HSE06 run on Ba6As4BiSb [P31m] finished: computed energy band gap = 0.7 eV
HSE06 run on Pb5HgTe6 [C2/m] (remark: doubtful: so small a gap may close between the k-points) finished: computed energy band gap = 0.1 eV
r²SCAN+SOC run on intermetallic PtPdIn [No. 12], (0 1 0) surface plane, 4.1 Å thin film finished: computed energy band gap = 0.0 eV
HSE06 run on cesium potassium indium fluoride CsKIn2F6 [No. 146] finished: computed energy band gap = 4.4 eV
PBEsol run on intermetallic NiSn2 [No. 62] finished: computed energy band gap = 0.0 eV
HSE06 run on CoPtNi2Al2 [P4mm], (110) surface, 8.0 Å film finished: computed energy band gap = 0.0 eV
HSE06 run on intermetallic Ca3Mg4Y2 [No. 164], (11-20) surface plane, 11.0 Å thin film finished: computed energy band gap = 0.0 eV
HISS+SOC run on Bi1 P1 Sr2 Zn1 [No. 11], (0 1 0) surface plane, 8.9 Å thin film finished: computed energy band gap = 1.2 eV
HSE06 run on indium gallium antimonide InGa4Sb5 [No. 44], (1 0 0) surface plane, 4.4 Å thin film finished: computed energy band gap = 1.5 eV
HSE03+SOC run on F6 H1 Hg1 Li2 [No. 12], (1 0 0) surface plane, 5.6 Å thin film finished: computed energy band gap = 0.0 eV
PBEsol run on magnesium cyanamide [No. 194], (11-20) surface plane, 6.5 Å thin film finished: computed energy band gap = 3.2 eV
HSE06 run on niobium chromium sulfide NbCrS5 [No. 11] finished: computed energy band gap = 0.0 eV
HSE06 run on intermetallic ScHfAg [No. 62], (0 1 0) surface plane, 9.5 Å thin film finished: computed energy band gap = 0.0 eV
HSE06 run on intermetallic InSn [No. 141], (1 1 0) surface plane, 8.6 Å thin film finished: computed energy band gap = 0.0 eV [observed: bulk InSn (phase not stated): band gap = 0 eV (a metal, no gap)]
SCAN+rVV10 run on intermetallic Pd3Ni [No. 194], (0001) surface plane, 8.8 Å thin film finished: computed energy band gap = 0.0 eV
HSEsol run on La4YCu5 [P4/mmm], (110) surface, 5.0 Å film finished: computed energy band gap = 0.0 eV
rev-vdW-DF2 run on scandium hafnium palladium germanide Sc2HfPd3Ge3 [No. 38], (0 1 0) surface plane, 5.8 Å thin film finished: computed energy band gap = 0.0 eV
LDA run on RhPtGe2 [Pmn21] finished: computed energy band gap = 0.0 eV
r2SCAN run on barium hexafluorozirconate [No. 67], (1 1 0) surface plane, 15.8 Å thin film finished: computed energy band gap = 6.9 eV
M05-2X run on Al2 As3 Ga2 Sb1 [No. 35] finished: computed energy band gap = 3.2 eV
HSE06 run on intermetallic NbV2Mo [No. 123], (1 1 0) surface plane, 8.7 Å thin film finished: computed energy band gap = 0.0 eV
HSE06 run on Sc3Zr2Co2 [C2/m] finished: computed energy band gap = 0.0 eV
vdW-DF2 run on hafnium iridium silicide Hf2IrSi2, (100)-oriented slab, thickness t ≈ 8 Å (ordered-cell indices), Ni substitution at the outermost Ir sites finished: computed energy band gap = 0.0 eV
PBEsol run on intermetallic URuSn [No. 189] finished: computed energy band gap = 0.0 eV [observed: band gap = 0 eV (ZrNiAl type, a metal, no gap)]
r2SCAN run on copper cadmium gallium selenide CuCd2GaSe4 [No. 31] finished: computed energy band gap = 0.6 eV
PBEsol+D3(BJ) run on As1 I1 Te1 [No. 11] finished: computed energy band gap = 0.9 eV
rVV10 run on SrSiV2O8 [P-3] finished: computed energy band gap = 3.1 eV
PBEsol run on magnesium tungsten oxide Mg3WO6 [No. 14], (0 1 0) surface plane, 10.6 Å thin film finished: computed energy band gap = 2.8 eV
HSE03 run on HfZr2NbN4 [R3m], (11-20) surface, 7.9 Å film finished: computed energy band gap = 0.0 eV
LDA run on Mg6Ir2Ag [P-3m1], (11-20) surface, 4.5 Å film finished: computed energy band gap = 0.0 eV
r2SCAN run on calcium silver tin sulfide CaAg2SnS4 [No. 121], (1 0 0) surface plane, 9.2 Å thin film finished: computed energy band gap = 1.9 eV
HISS run on strontium orthogermanate [No. 70], (0 1 0) surface plane, 13.0 Å thin film finished: computed energy band gap = 4.9 eV